Simulation summary

crystal & space group & system & method & remark & result & lab value \\
\hline
ZnMg$_{3}$O$_{4}$ & P4/mmm & - & HSE12 & doubtful: it includes the strain energy of another functional's geometry & relative energy vs. the Pm$\bar{3}$m polymorph 1.16 meV per atom & - \\
LuF$_{3}$ & P$\bar{3}$m1 & - & WC & doubtful: it includes the strain energy of another functional's geometry & relative energy vs. the Pm$\bar{3}$m polymorph 14.60 meV per atom & - \\
cubic perovskite TaKO$_{3}$ & - & input structure in space group P4mm & r2SCAN & - & relative energy vs. the Pm$\bar{3}$m polymorph -0.01 meV per atom; Poisson's ratio (Hill) 0.236; aggregate compressional wave velocity V$_{P}$ 7.478 km s⁻¹; transverse elastic wave velocity in the polycrystal 4.398 km s⁻¹; θ$_{D}$^el 621.0 K & Poisson's ratio 0.27, Debye temperature 594 K (cubic perovskite, from elastic constants) \\
PdAg3 & I4/mmm & - & LDA (VWN) & doubtful: it includes the strain energy of another functional's geometry & relative energy vs. the Pm$\bar{3}$m polymorph 1.07 meV per atom & - \\
Zn$_{3}$V & Cmcm & - & HSEsol & doubtful: it includes the strain energy of another functional's geometry & relative energy vs. the Pm$\bar{3}$m polymorph 46.13 meV per atom & - \\
InPt$_{3}$ & P6$_{3}$/mmc & - & WC & doubtful: it includes the strain energy of another functional's geometry & relative energy vs. the Pm$\bar{3}$m polymorph 48.92 meV per atom & - \\
Pd3Au & I4/mmm & - & HSE06 & doubtful: it includes the strain energy of another functional's geometry & relative energy vs. the Pm$\bar{3}$m polymorph 2.32 meV per atom & - \\
Cu$_{3}$Pt & P6$_{3}$/mmc & - & HSEsol & doubtful: it includes the strain energy of another functional's geometry & relative energy vs. the Pm$\bar{3}$m polymorph 23.92 meV per atom & - \\
Ti3In & Pmmn & - & vdW-DF & doubtful: it includes the strain energy of another functional's geometry & relative energy vs. the Pm$\bar{3}$m polymorph -10.59 meV per atom & - \\
RhPt3 & Pmmm & - & HSEsol & doubtful: it includes the strain energy of another functional's geometry & relative energy vs. the Pm$\bar{3}$m polymorph -13.12 meV per atom & - \\